Simulation summary

DFT-r2SCAN gives Cd₂InBiO₆ in #146 a hole effective mass m_h* harmonically averaged over directions of 2.146 m0.
DFT-PBEsol predicts that Bi₂LaInO₆ in #146 (remark: doubtful) has a hole effective mass m_h* harmonically averaged over directions of 3.667 m0.
DFT-r2SCAN predicts that pyrochlore-type La₂Zr₂O₇ (under biaxial strain of +2% in the (001) plane) has a hole effective mass m_h* harmonically averaged over directions of 0.829 m0, an E_strain of 10.58 meV/atom and a direction-averaged in-plane stress σ_ip (positive for tension) of 5.772 GPa.
r2SCAN+D3(BJ) gives Rn in #194 a hole effective mass m_h* harmonically averaged over directions of 1.279 m0, an arithmetic mean of the Voigt and Reuss shear moduli of 1.97 GPa, a VRH Young's modulus of 4.91 GPa, a C11 of 6.11 GPa and a C12 of 2.29 GPa.
DFT-PBEsol predicts that Pb₃Cd₂S₅ in #139 (under biaxial strain of +0.75% in the (100) plane) has a hole effective mass m_h* harmonically averaged over directions of 0.215 m0, an E_strain of 0.930 meV/atom and a direction-averaged in-plane stress σ_ip (positive for tension) of 0.840 GPa.
DFT-PBEsol predicts that Al₄InGaP₄As₂ in #8 has a hole effective mass m_h* harmonically averaged over directions of 0.257 m0.
DFT-r2SCAN gives Ga2S2Te in I41md (-2% biaxial strain in the (110) plane) (remark: doubtful) a hole effective mass m_h* harmonically averaged over directions of 0.573 m0.
DFT-PBEsol predicts that FeGa3 in P42/mnm (-0.75% uniaxial strain along [100]) has a hole effective mass m_h* harmonically averaged over directions of 1.380 m0, an E_strain of 0.469 meV/atom and a uniaxial stress (+ tensile, − compressive) of -1.254 GPa.
r2SCAN+D3(BJ) predicts that Hf₂Sn₃S₄Se₆ in #156 has a hole effective mass m_h* harmonically averaged over directions of 0.299 m0.
optB88-vdW gives Pb₄GeS₅ in #79 a hole effective mass m_h* harmonically averaged over directions of 0.269 m0.
r2SCAN+rVV10 predicts that B₂PN in #6 has a hole effective mass m_h* harmonically averaged over directions of 1.244 m0 and an energy relative to the ordered Amm2 structure of 9.693 meV/atom.
DFT-PBEsol gives CsKSeF₆ in #149 (remark: doubtful) a hole effective mass m_h* harmonically averaged over directions of 4.138 m0.